First-principles data

DFT-r2SCAN gives (10-10) cleavage with O occupying interstitial sites on the fracture plane in tantalum nitride (TaN) (space group P-6m2, hexagonal) (WC-type structure, 2.95 O per nm² or 1 per 4 primitive cells of the plane, neutral cell, cut between atomic planes 1.70 Å apart, with N outermost on one side and Ta on the other) (remark: r2SCAN probably overstates the clean faces' magnetism) a rigid separation energy (rigidly separated, far apart) of 5.591 J/m².

DFT-r2SCAN predicts that cleavage on the (111) plane of IrAl (space group Pm-3m) (cut between atomic planes 0.86 Å apart, with Al outermost on one side and Ir on the other) (remark: r2SCAN probably overstates the clean faces' magnetism) has a rigid separation energy (at a rigid opening of 1.4 Å) of 3.889 J/m², a rigid separation energy (at a rigid opening of 1.9 Å) of 4.750 J/m², a rigid separation energy (at a rigid opening of 2.6 Å) of 5.302 J/m², a rigid separation energy (at a rigid opening of 3.6 Å) of 5.548 J/m² and a rigid separation energy (rigidly separated, far apart) of 5.635 J/m².

r2SCAN+rVV10 predicts that (0001) cleavage of bismuth selenide (Bi2Se3) (space group R-3m, rhombohedral) (tetradymite structure, cut between atomic planes 2.80 Å apart, with Se outermost on both sides) has a rigid separation energy (at a rigid opening of 0.15 Å) of 0.005 J/m², a rigid separation energy (at a rigid opening of 0.3 Å) of 0.016 J/m², a rigid separation energy (at a rigid opening of 0.45 Å) of 0.032 J/m², a rigid separation energy (at a rigid opening of 0.6 Å) of 0.049 J/m², a rigid separation energy (at a rigid opening of 0.8 Å) of 0.075 J/m² and a rigid separation energy (at a rigid opening of 1.05 Å) of 0.106 J/m².